Simulation summary

Formula & Space group & Case & Functional & Remark & Result \\
\hline
single Zr atom on unsupported monolayer hexagonal BN with a six-atom ring hole passivated by 6 H, one per rim atom & - & - & RPBE on r2SCAN+rVV10 geometries & not checked against measurements & cross-layer diffusion barrier starting at the landing site 0.20 eV \\
the gas-phase dissociation Mo(CF3)Cl5 → MoCl5 + CF3 & - & - & PBE0-D3(BJ)//ωB97X-D3(BJ) & not checked against measurements & ΔE_diss(0 K) 0.24 eV \\
monoclinic HfO2 & P21/c & C on O's site next to Nb on Hf's site, charge +3, at a 3-fold site of O, C1 symmetry, atom: the defect's C, with 2 O, 1 Nb and 2 Hf as neighbours & r2SCAN & the structure may be metastable in r2SCAN & highest single-atom vibrational wavenumber with all other atoms frozen 866 cm⁻¹; single-atom vibrational frequency along the axis of intermediate stiffness with all other atoms frozen 684 cm⁻¹; lowest vibrational wavenumber from the single-atom partial Hessian (all other atoms frozen) 465 cm⁻¹ \\
a 3-atom Mn cluster on monolayer WS2 & - & unreacted with the surface & r2SCAN+rVV10 & this method missed its lab check; its magnetic state differs between methods & energy of the heaped or upright form less the flat-lying form 0.64 eV \\
Hf0.5Zr0.5O2:Mg (9.38 cat%) in the monoclinic P21/c phase with compensating V_O on 4.69% of sites & - & zero stress, one Zr15Hf14Mg3O61 special quasirandom structure (SQS) & r2SCAN & - & mean static dielectric constant at fixed strain 17.7; lowest principal low-frequency permittivity at constant strain, electronic plus ionic 15.5; intermediate principal low-frequency dielectric constant at constant strain, ionic plus electronic 18.6; largest principal static dielectric constant at fixed strain 19.1 \\
the reaction SiClI2* → SiClI* + I* on Si-terminated tetragonal MoSi2(112) & - & - & rev-vdW-DF2 & - & Si-I separation at the saddle point for the dissociating bond 2.75 angstrom; imaginary frequency of the transition state (magnitude, rigid slab) 6 cm⁻¹; Q_ads^TS (Bader, net) -0.36 e; change in forward activation energy on including zero-point energy 0.00 eV \\
a Ge dangling bond (backed by two Ge and one O) near the interface of GeO2 on Ge(001) & - & 0.9 Å into the Ge from interface 1, total charge 0, reaction: Ge-H → H in one of that atom's back bonds & HSE06 & one path at one site in one model; the bonds that change differ from those named; not checked against measurements & activation energy of the forward reaction 1.40 eV; reverse reaction barrier 0.61 eV; reaction energy, ΔE 0.78 eV \\
tetragonal Pt2Si & #139 & V(Pt) & r2SCAN + transition-state theory with r2SCAN vibrations & this method missed its lab check on diffusion in compounds & log₁₀(Dd / cm² s⁻¹) of the defect itself at 300 °C, perpendicular to the c axis -13.0 \\
Cl_Ni at the Σ5 (310)[001] STGB of CsCl-type NiAl & - & solute concentration at the boundary of 1 atom/0.78 nm² & r2SCAN & not checked against measurements; the solute relaxes over 1 Å off that site & segregation energy at the most stable site, relative to a substitutional site in bulk NiAl (negative = favorable segregation) -2.00 eV \\
the reaction CH3NH2* → CH3* + NH2* on Si-terminated TiSi(210) (axes b < c < a) & - & - & harmonic transition-state theory on r2SCAN+rVV10//rev-vdW-DF2 & the same calculation in rev-vdW-DF2 missed its lab check on barriers & log₁₀ of the forward rate constant kf (s⁻¹) at 200 °C -10.1; log₁₀ of the forward rate constant kf (s⁻¹) at 300 °C -6.1; log₁₀ of the forward rate constant kf (s⁻¹) at 400 °C -3.4; lg(k_rev/s⁻¹) at 300 °C, site-normalised, unit coverages -6.1; log10 of the reactive uptake coefficient per gas-surface collision at T = 300 °C -10.4 \\
diamond cubic Si & Fd-3m & B on Si's site next to a vacancy of Si, charge 0, spin 1/2, about Cs symmetry, nucleus: Si with 4 Si at 2.35 to 2.36 Å, 3.81 Å from the atom with the most spin, mean of 2 alike & HSE06 & the isotropic part lacks core polarization & ²⁹Si isotropic hf coupling (Axx + Ayy + Azz)/3 -28.6 MHz; silicon-29 dipolar hyperfine coupling constant (A∥ − A_iso)/2 -4.56 MHz \\
OSG network (SiCOH) of composition Si27C18O45H54 with 1.5 silicon atoms per CH3 group & - & reaction Si-O + H2 → Si-H + H-O of one molecule with one Si-O bond, minimum encountered when sampling such bonds & r2SCAN on r2SCAN+rVV10 geometries & barely checked against measurements; the glass is a bond-switching model; probably about 0.2 eV too low, to judge by coupled cluster on molecules & TS energy (relative to the isolated molecule and bare glass) 2.50 eV \\
H⁻ formation from gaseous AsH2I by electron-induced ion-pair dissociation, leaving AsHI⁺ & - & - & PBE0-D3(BJ)//ωB97X-D3(BJ) & not checked against measurements & thermochemical threshold Eth(0 K) 10.77 eV \\
the reaction CH3CH2OH* + N(CH3)2* → HN(CH3)2* + CH3CH2O* on Mo(110) & - & - & r2SCAN+rVV10//rev-vdW-DF2 & not checked against measurements & reaction energy at infinite separation of the adsorbed species -0.90 eV \\
aqueous conversion of [Fe(CN)(H2O)5]²⁺ (octahedral, sextet, ligand bound by 1 C) to [Fe(HCN)(OH)(H2O)4]²⁺ (octahedral, sextet, ligand bound by 1 N, protonated at C) & - & balanced by liquid water; ligand, in any protonation state: cyanide & ωB97M-V/SMD//B3LYP-D4 with 12 explicit outer waters and a learned potential's vibrations & not checked against measurements; unsure by about 10 kJ/mol; a structure keeps a stray imaginary mode & change in standard Gibbs free energy at 25 °C 19.0 kJ/mol \\
cubic CdS & #216 & (111) extrinsic stacking fault, image separation of 54 Å & TASK on r2SCAN geometries & not checked against measurements; a shift away from the gap comes only from the repetition & calculated bandgap narrowing 0.000 eV; ΔE_VBM (E_VBM minus that of the perfect crystal) 0.010 eV; CBM shift relative to the perfect crystal 0.010 eV \\
Ge(100)-p(2×2) + 3.1 HCl/nm², adsorbed on the bare buckled-dimer surface & - & removal of one surface atom as GeCl(g), periodic surface cell, 1.28 nm² in area & RPBE//r2SCAN+rVV10 & not checked against measurements; an upper bound & energy required for removal at the least strongly held site found, any ligands being taken from the surface 3.68 eV \\
reaction Ti(CH3)2(Cp)* → Ti(CH3)2* + (Cp)* on Si-terminated C49-TiSi2(021) (axes a < c < b) & - & - & r2SCAN+rVV10//rev-vdW-DF2 & the same calculation in rev-vdW-DF2 missed its lab check & activation energy (Ea) relative to the adsorbed reactant state 1.79 eV \\
T-phase (P42/nmc) Hf0.5Zr0.5O2 (101) film with 5 layers of metal ions and vacuum on both sides & - & indexing cell: 3.6 × 3.6 × 5.2 Å, cation order: alternating Hf/Zr planes, adsorbates: none & one-shot HSE06 on r2SCAN+rVV10 orbitals and geometries & not checked against measurements & surface energy γ (mean of both faces) 1.18 J/m²; excess energy over the monoclinic bulk crystal (space group P21/c) 457.9 meV per cation; E_rel of the parent crystal (reference: bulk monoclinic P21/c) 125.9 meV per cation \\
atomic phosphorus overlayer on the rhodium (111) surface & - & slab area 1.01 × 10⁻¹⁴ cm² per cell & r2SCAN+rVV10//rev-vdW-DF2 & the surface itself rearranges; the slab's lower magnetic state isn't used & average formation energy per adsorbate with respect to PH3 and H2 gases, 19.9 adsorbates/nm² -0.75 eV \\
Mo6/W(110) & - & most stable configuration found, no reaction with the surface & PBEsol & the same calculation in r2SCAN+rVV10 missed its lab check & energy per atom to break the cluster up completely into isolated adatoms on the surface 0.44 eV; energy to remove one atom from the cluster as an isolated adatom 0.83 eV; formation energy per atom relative to the bulk metal 0.47 eV; average binding energy per atom of the supported cluster, free-atom reference (positive = bound) 6.65 eV; ΔE of fission into supported clusters of size 4 and 2 0.89 eV; ΔE of fission into supported clusters of size 3 and 3 1.29 eV \\
initially bare (100)-oriented MgO after a surface uptake of 5.7 × 10¹⁴ HF/cm² & - & reaction HF(g) → HF(surface, split or whole), periodic surface cell, 1.41 nm² in area & r2SCAN+rVV10 & not checked against measurements; a rebuilt layer, which a real surface needn't reach & mean ΔE_rxn from zero up to this coverage -1.98 eV; average reaction energy from 2.8 per nm² to this coverage -2.35 eV \\
amorphous InGaZnO4 & - & In atom (bonded to 6 O; 3.20 Å from the defect) at interstitial H (charge -1; as H on metal; nearest metals Ga at 1.6 Å, Zn at 2.9 Å, Ga at 3.2 Å, In at 3.2 Å and Ga at 3.3 Å) & LAK on r2SCAN geometries & such values missed their lab check, which had only other elements; a learned potential made the glass; usually not the lowest form at this charge & C_Q(¹¹⁵In) 403 MHz \\
Sc-doped, O-deficient Pca2_1 ZrO2 with Sc on 6.25% of cation sites and O vacancies on 1.56% (charge-compensating) plus 3.12% (uncompensated) of the O sites & - & no applied stress, random alloy modelled by one Zr30Sc2O61 SQS, single-domain, axis convention: 1 the longest axis, 3 parallel to P on the fluorite-referenced branch & r2SCAN & not checked against measurements & elastic constant C44 77 GPa; elastic constant C55 73 GPa; elastic constant C66 104 GPa \\
GaN & - & Ag(Ga), defects of charge -2 at 1×10²⁰ cm⁻³, no scattering by free electrons or holes, mean over crystal directions & PBEsol (partly with r2SCAN force constants) + T-matrix and Boltzmann transport & the same calculation in r2SCAN missed its lab check on dopants that give free carriers; the defect's scattering is probably a little low & decrease in the lattice contribution to the thermal conductivity at room temperature 61 %; increase in inverse thermal conductivity at room temperature 6.9 m K/kW \\
a-GaZnO (Ga:Zn = 1:2) & - & O atom (bonded to 3 Zn; 3.21 Å from the defect) at an O vacancy holding two H (charge 0; as two H on metals; the missing O was bonded to 1 Ga and 3 Zn; nearest metals Zn at 1.6 Å, Ga at 1.9 Å, Zn at 1.9 Å, Zn at 3.0 Å and Zn at 3.2 Å) & LAK on r2SCAN geometries & such values missed their lab check; a learned potential made the glass & ¹⁷O quadrupole coupling constant (C_Q) 2.03 MHz \\
HfO2 in the monoclinic P21/c phase with cation-site fractions of 6.25% La and 6.25% Al and a compensating O-site vacancy fraction of 3.12% & - & zero stress, one Hf28La2Al2O62 special quasirandom structure (SQS) & r2SCAN+rVV10 & - & effective coordination number around La 6.9; average bond distance of La to its bonded neighbors 2.398 angstrom; effective coordination number around Hf 6.5; average bond distance of Hf to its bonded neighbors 2.121 angstrom; effective coordination number around Al 4.6; average bond distance of Al to its bonded neighbors 1.893 angstrom \\
reaction Ru(EtCp)(dmpd)* → Ru(dmpd)* + (EtCp)* on Ru(0001) precovered with 5.0 H per nm² & - & 1.59 nm² cell, dmpd: 2,4-dimethylpentadienyl & RPBE//rev-vdW-DF2 & the search may have missed a lower arrangement of the layer; DFT didn't follow the whole path; the saddle is mainly another motion than the bond's breaking; the reactant is unbound in this method, so this means little & activation energy (Ea) relative to the adsorbed reactant state 1.44 eV \\
gaseous MnF4 & - & name: manganese tetrafluoride & binary-encounter-Bethe (BEB) theory on Hartree-Fock orbitals with an ωB97M-V threshold & not checked against measurements; its ionization threshold is unsure; Hartree-Fock's electronic state may differ from DFT's & peak electron-impact TICS 6.23 Å²; electron kinetic energy at the ionisation cross-section peak (E_peak) 132 eV \\
iPr-dad adsorbed on Ni/Si-terminated NiSi(111) & - & iPr-dad: 1,4-diisopropyl-1,4-diazabutadiene & rev-vdW-DF2 & the surface itself rearranges & change in zero-point energy upon adsorption 0.05 eV; net QTAIM charge on the adsorbate -2.47 e; adsorption-induced work function change at a coverage of one adsorbate per 1.54 nm² -0.87 eV; harmonic ν_max of the adsorbate 3016 cm⁻¹ \\
Al-doped, O-deficient tetragonal Hf0.5Zr0.5O2 (P42/nmc) with Al on 6.25% of cation sites and compensating vacancies on 1.56% of O sites & - & in-plane lattice fixed to the polar phase's (001) plane at -2% biaxial strain, most stable orientation of this phase, one Hf15Zr15Al2O63 special quasirandom structure & r2SCAN & the same calculation in r2SCAN+rVV10 missed its lab check & relative energy (polar Pca2_1 film = 0) 14.4 meV per formula unit \\
clean TiN (100) facet & - & reaction [C5H4N]* + Mo(NtBu)2(NMe2)2 → NMe2* + [C5H4N]Mo(NtBu)2(NMe2)* (Mo(NtBu)2(NMe2)2 = bis(tert-butylimido)bis(dimethylamido)molybdenum) at a full inhibitor layer of pyridine (bound by pyridine → C5H4N* + ½ H2; 4.5 per nm²), less one molecule per cell,, surface cell area 1.78 nm², p = 10 Pa & transition-state theory on rev-vdW-DF2//r2SCAN+rVV10 & not checked against measurements; from a constrained structure, not a true saddle; the final products' energy is unknown; with estimated vibrations & log10(r_net / s⁻¹) per site at 150 °C, competing reactions neglected -51.4; log10(r_net / s⁻¹) per site at 250 °C, competing reactions neglected -43.0; log10(r_net / s⁻¹) per site at 350 °C, competing reactions neglected -37.2 \\